Simulation summary

Compound; Symmetry; Method; Remark; Formation energy [eV/atom]
Mg2Cd2HgTe5; R3m, rhombohedral; GGA-PBEsol; -; -0.5
KZnHgAlS4; C2, monoclinic; PET-MAD-S 1.6 (machine-learned potential); -; -1.0
Sn2Ge3C5Si2; P1, triclinic; GGA-PBEsol; -; 0.6
MgCd3Ge8; R-3m; HSE; -; 0.2
Ti2Ni2GeSi; R3m, rhombohedral; HSE; -; -0.8
HgAlSCl; P3m1, trigonal; vdW-DF3-opt2; -; -1.0
CaMg2NAs; P4/mmm, tetragonal; LDA; -; -1.0
RbKAg2Se2; P4mm, tetragonal; GGA-PBEsol; -; -0.6
Pb2AlNbO6; Fm-3m, cubic; r²SCAN; -; -2.4
Na2LiRhH6; Fm-3m, cubic; r2SCAN+D3(BJ)-ATM; -; -0.5
Nb2W2MoC5; P3m1, trigonal; PET-OMat-S (machine-learned potential); -; -0.2
La2LuO3; P-3m1, trigonal; r²SCAN; -; -3.1
Cd2SiTe4; I-42m, tetragonal; PBEsol+SOC; doubtful: it includes the strain energy of another functional's geometry; -0.2
LiAlSe2O8; C2/m, monoclinic; SevenNet-0+D3(BJ) (machine-learned potential); -; -1.4
Y4SbS3; Cmmm, orthorhombic; MS-B86bl; -; -1.8
HfHgCu4; F-43m, cubic; MACE-MPA-0 (machine-learned potential); -; -0.1
SrMg5; P6/mmm, hexagonal; AM05; -; 0.0
RbK2NaBr4; P2/m, monoclinic; TM; -; -1.9
Ga4BNP4; Cm, monoclinic; BLYP; doubtful: it includes the strain energy of another functional's geometry; -0.2
Pb4MgS3Se2; I4mm, tetragonal; HSE; -; -0.7
Ti3InZn2; P4/mmm; HSE; doubtful: it includes the strain energy of another functional's geometry; -0.2
In2Ga2As3Sb; P3m1, trigonal; GGA-PBEsol; -; -0.1
V4InGa; C2/m; PET-OMat-S (machine-learned potential); -; 0.0
HfV3CN3; Amm2, orthorhombic; GGA-PBEsol; -; -1.1
RbBaSrO6I; R3, rhombohedral; SCAN+rVV10; doubtful: it includes the strain energy of another functional's geometry; -2.0
Ta4Si2CN; P-3m1, trigonal; GGA-PBEsol; -; -0.7
TiNiGa; P-62m, hexagonal; MACE-MPA-0 (machine-learned potential); -; -0.5
PbCd5Te6; R3, rhombohedral; AM05; -; -0.3
Ni5Al3; Cmmm, orthorhombic; rMS-RPBEl; doubtful: it includes the strain energy of another functional's geometry; -0.6
V5Au; Cmmm, orthorhombic; HSE; -; -0.1
LiCu2VS3Se; Cm, monoclinic; r2SCAN+SOC; -; -0.9
Mo2RuNi; Pmmm; r²SCAN; -; 0.1